compound & symmetry & case & functional & remark & result & experiment \\
\hline
ordered Ti0.5Hf0.5 & Pmm2 & - & r2SCAN & - & density of states N(E) averaged over approximately E_F ± 0.2 eV 0.782 states/eV per atom & - \\
ZrSnO4 & Pc & - & PBE & - & direction-averaged hole mass m_h (harmonic mean) 2.566 mₑ & - \\
ordered PbHf0.5Ti0.5O3 & Pmm2 & - & SevenNet-l3i5 (machine-learned potential) & - & lowest zone-center optical phonon frequency (negative if imaginary) -71.66 cm⁻¹ & - \\
CuMnSb & I-4m2 & - & PBE & - & atomic volume 18.8 Å³ per atom & - \\
AIS & I-42d & on the lattice of AgGaS2 & r2SCAN & - & ⟨d_NN⟩ 2.405 Å; mean bond length between the In site and its 4 nearest neighbours 2.397 Å & - \\
MgZnO2 & P3m1 & +3% shear strain between [1-100] and [11-20] & rigid-ion Morse (force field) & - & total energy per atom referenced to zero strain 1.071 meV atom⁻¹; τ 0.969 GPa & - \\
smithsonite (ZnCO3) & R-3c & - & GW (G₀W₀@PBE) & - & calculated direct gap E_g,dir 6.853 eV & - \\
BiSbSe2Te & - & ultrathin sheet & r2SCAN+rVV10 & - & ionization energy 5.82 eV & - \\
A15 triniobium germanide & - & - & r2SCAN+rVV10 & - & density of states N(E) averaged over approximately E_F ± 0.2 eV 1.300 states/eV per atom & - \\
Ga2AlAs3 & P63mc & - & PBE & - & direction-averaged hole mass m_h (harmonic mean) 0.107 mₑ & - \\
Pb3Zr2O7 & I4/mmm & at 6 GPa & PBE & - & calculated direct gap E_g,dir 2.013 eV & - \\
CsPbI3 & Pm-3m & at 2 GPa & HSE06@PBE & - & calculated direct gap E_g,dir 1.402 eV & - \\
GaAl5As6 & Pmm2 & -1.5% biaxial strain in the (001) plane & GFN1-xTB (tight binding) & - & total energy per atom referenced to zero strain 2.593 meV atom⁻¹; mean in-plane stress σ_∥ (positive = tensile) -1.285 GPa & - \\
Sn2GeSe6 & C2/m & - & mBJ & - & calculated direct gap E_g,dir 0.693 eV & - \\
gallium(III) nitride & - & +1.2% biaxial strain in the (11-20) plane & HSE06@PBE & - & calculated direct gap E_g,dir 2.978 eV & unstrained GaN (wurtzite, P63mc): band gap 3.39 eV (298 K) \\
In3GaN4 & C2/m & - & LDA & doubtful & direction-averaged hole mass m_h (harmonic mean) 0.563 mₑ & - \\